compound & system & theory & remark & result \\
\hline
amorphous HfO2 with 6.7 OH per nm² & dimethylbis(methylcyclopentadienyl)hafnium adsorbed on a full inhibitor layer of acetylacetone (enol) (bound by Hacac + OH* → C5H7O2* + H2O; 3.3 per nm²), 1.19 nm² cell, gas at 10 Pa & transition-state theory on r2SCAN+rVV10 & not checked against measurements; one patch of a glass that a learned potential made; with estimated vibrations & base-10 logarithm of the equilibrium fractional coverage of the intact adsorbate at 250 °C, without reactions -8.6 \\
Cu (111), bare & reaction 2 PC6H6O3* → PC6H6O2* + PC6H5O3* + HO* at a full inhibitor layer of phenylphosphonic acid (bound by PhPO3H2 → PC6H6O3* + ½ H2; 4.7 per nm²), surface cell area 1.48 nm² & transition-state theory on r2SCAN+rVV10 & this method missed its lab check on layers' densities and losses; other bonds change too; the products may lie far above their lowest places; with estimated vibrations & lg(k$_{rev}$/s⁻¹), T = 250 °C 9.7 \\
bare TiN(100) & reaction MoCl5 → MoCl4* + Cl* at a full inhibitor layer of methanesulfonic acid (bound by MeSO3H → CH3SO3* + ½ H2; 5.6 per nm²), less one molecule per cell,, 1.78 nm² cell, gas at 10 Pa & transition-state theory on rev-vdW-DF2//r2SCAN+rVV10 & not checked against measurements; each molecule is taken to wait as the bound ion; from a constrained structure, not a true saddle; the adsorbed precursor is ionized, so this holds only at about one per cell; the product can fall back, so it assumes a further step that takes 1 s; with estimated vibrations & log10(net TOF / s⁻¹) at 250 °C, without competing reactions -3.9; log10(net TOF / s⁻¹) at 400 °C, without competing reactions -6.3; log10(net TOF / s⁻¹) at 550 °C, without competing reactions -7.9 \\
noncrystalline SiO$_{2}$ with a surface Si-CH$_{3}$ concentration of 4.1 per nm² & bis(cyclopentadienyl)ruthenium adsorbed, surface cell area 1.45 nm² & transition-state theory on optB88-vdW//r2SCAN+rVV10 & not checked against measurements; one patch of a glass that a learned potential made; the slab may have a lower form & activation energy of non-dissociative desorption at 250 °C (Arrhenius) 0.56 eV; log10(k$_{des}$/s⁻¹) for molecular desorption at 150 °C 9.5; log10(k$_{des}$/s⁻¹) for molecular desorption at 250 °C 10.8; log10(k$_{des}$/s⁻¹) for molecular desorption at 350 °C 11.7; log10(k$_{des}$/s⁻¹) for molecular desorption at 450 °C 12.3 \\